Calculations on Pt3S2Se4 [C2/m, monoclinic] with LDA (remark: doubtful) yield a DOS within ~0.2 eV of EF of 0.201 states/eV per atom.
With optB88-vdW, we obtain for a neutral silicon-site vacancy (V_Si) in beta-Si3N4 [P63/m, hexagonal] (simulation box of 28 atoms) (remark: doubtful: the moment doesn't fit the electron count, so bands are partly filled on this k-mesh) a total magnetic moment per cell of 3.494 μB and a maximum site-projected spin moment of 0.655 μB.
With MACE-MPA-0 (machine-learned potential), we obtain for ThAl2Pt [Cmcm, orthorhombic] (remark: doubtful: the cell and its end members may not have kept one structure) a mixing energy relative to ThPt3 and ThAl3 in the P63/mmc structure of -193.6 meV/atom.
With r²SCAN, we obtain for the (100) surface of permingeatite (Cu3SbSe4) (5.7 Å slab) (remark: doubtful: it includes the strain energy of another functional's geometry) a surface energy per unit area of 0.6 J/m^2.